Calculated properties

formula, symmetry, theory, result
AgZn2AlSe4, I-42m, r2SCAN+rVV10, "lattice thermal conductivity κ_a at 300 K from r2SCAN BTE calculations 3.14 W m-1 K-1; κ_lat,b (300 K, BTE, r2SCAN) 3.14 W m-1 K-1; κ_ph ∥ c (300 K, BTE, r2SCAN) 2.70 W m-1 K-1; phonon MFP at 50% of cumulative κ_L at 300 K from the Boltzmann transport equation with r2SCAN 52.9 nm; direction-averaged phonon thermal conductivity of the isotopically pure crystal at 300 K from the Boltzmann transport equation with r2SCAN 3.03 W m-1 K-1; Γ_4ph/Γ_total of heat-carrying phonons at 300 K (r2SCAN, BTE) 24.7 %"
TbS (terbium monosulfide), "Pm-3m, no. 221", "r2SCAN, from the optical spectrum", plasma frequency of the Drude term 5.06 eV